formula	symmetry	case	method	optimized spacing between layers 1 and 2, counted from the top surface [Å]	optimized spacing between layers 2 and 3, counted from the top surface [Å]	optimized spacing between layers 3 and 4, counted from the top surface [Å]
MoSi2	No. 139	freestanding (001) thin film (t = 3.13 nm), atomic layers: 24, termination: Si on Mo (both surfaces), as-cut outer layer spacing: 1.29 Å	r2SCAN	1.222	1.274	1.298